{"compound": "bare AlN(10-10)", "system": "reaction B(C2H5)3(g) → B(C2H5)2* + C2H5* (dissociative adsorption; B(C2H5)2 goes to the N atom and C2H5 to the Al atom) at two top atoms that face each other across a trough (bare Al and bare N), 1.23 nm² cell", "method": "RPBE//r2SCAN+rVV10", "remark": "r2SCAN+rVV10 missed its lab check on barriers", "intrinsic activation energy (adsorbed state to transition state) [eV]": 0.27, "transition-state energy relative to the separated reactants [eV]": 0.41, "Ea,rev [eV]": 0.36, "overall activation energy (maximum energy increase from any state to any later state) [eV]": 0.41}